AuSc2Ge (#11), (100) surface plane, slab: large | RPBE | RPBE-calculated hydrogen adsorption energy ΔE_H* -0.20 eV | RPBE Ead(CH3) 0.60 eV | RPBE adsorption energy of H relative to that of CH3 -0.79 eV
InZr2N (#194), (0001) surface plane, slab: large | RPBE | RPBE-calculated hydrogen adsorption energy ΔE_H* -1.283 eV